First-principles data

When sulfur at the tellurium position (S_Te) in Zr3Te [#123] (1 in 8) is calculated with r²SCAN+SOC, the density of states within about 0.4 eV of the Fermi level is 0.826 states/eV per atom.

When Sr2AgAuBi2 [#115] is calculated with PBEsol, the density of states within about 0.4 eV of the Fermi level is 0.127 states/eV per atom, the shear modulus (Hill average) is 21.02 GPa, the Young's modulus (Hill average) is 55.03 GPa, the energy of mixing from SrAuBi and SrAgBi in the F-43m structure is 2.189 meV/atom, the Poisson's ratio (Hill average) is 0.309 and the longitudinal speed of sound in a polycrystal is 2.998 km/s.

When a neutral V vacancy (site 1 of 2) in HfNb3V2N6 [P3m1] (48-atom cell) is calculated with r²SCAN+D3(BJ)-ATM+SOC, the density of states within about 0.4 eV of the Fermi level is 0.354 states/eV per atom.

When TiCoPtAl [#119] is calculated with AM05, the density of states within about 0.4 eV of the Fermi level is 0.636 states/eV per atom.

We ran optB86b-vdW on thallium at the aluminum position (Tl_Al) (12-fold site) in ScMn4Al8 [#12] (1 in 16) and found that its density of states within about 0.4 eV of the Fermi level is 0.699 states/eV per atom.

When nickel at the palladium position (Ni_Pd) in PdCuAl2 [#225] (1 in 8) is calculated with PBEsol, the density of states within about 0.4 eV of the Fermi level is 0.208 states/eV per atom.

We ran PBEsol on platinum at the titanium position (Pt_Ti) in NiAs-type TiSe (1 in 18) and found that its density of states within about 0.4 eV of the Fermi level is 0.682 states/eV per atom.

When niobium at the molybdenum position (Nb_Mo) (site 2 of 2) in Mo2Ir5Pt [#38] (1 in 8) is calculated with GAM, the density of states within about 0.4 eV of the Fermi level is 0.759 states/eV per atom.

We ran PBEsol on Zr12ON3 [#149] and found that its density of states within about 0.4 eV of the Fermi level is 0.794 states/eV per atom and its energy of mixing from Zr3O and Zr3N in the P-31c structure is 0.996 meV/atom.

We ran optB88-vdW on a neutral tellurium monovacancy (V_Te) (next to 1 Mo and 2 Ti) in ordered TiW0.5Mo0.5Te4 [#25] (24-atom cell) and found that its density of states within about 0.4 eV of the Fermi level is 0.570 states/eV per atom.

We ran PBEsol on a neutral O vacancy (3-fold site) in YWO4 [Cmmm] (24-atom cell) and found that its density of states within about 0.4 eV of the Fermi level is 0.409 states/eV per atom.

We ran HSE06 on Ti2NbPd [#123] and found that its density of states within about 0.4 eV of the Fermi level is 0.721 states/eV per atom.

We ran r²SCAN-L on W substituting for Sc (3-fold site) in Sc3C2Sb [P63/mmc] (1 in 18) (remark: doubtful: the cells may differ in a second way, such as a distortion that only some of them made, so their differences needn't come from the stated change) and found that its density of states within about 0.4 eV of the Fermi level is 0.345 states/eV per atom.

When cadmium at the nickel position (Cd_Ni) in Ni2In3 [#164] (1 in 12) is calculated with HSE06, the density of states within about 0.4 eV of the Fermi level is 0.241 states/eV per atom.

We ran PBEsol on ZrTiZnGa [#22] and found that its density of states within about 0.4 eV of the Fermi level is 0.764 states/eV per atom.

When zinc at the palladium position (Zn_Pd) in CaPd2Au4 [#139] (1 in 8) is calculated with vdW-DF2, the density of states within about 0.4 eV of the Fermi level is 0.291 states/eV per atom.